Simulation summary

formula  symmetry  method  energy of mixing from In3AlAs4 and Ga3AlAs4 in the I-42m structure [meV/atom]
Al1 As4 Ga2 In1  C2, no. 5  PET-OMat-S (machine-learned potential)  7.579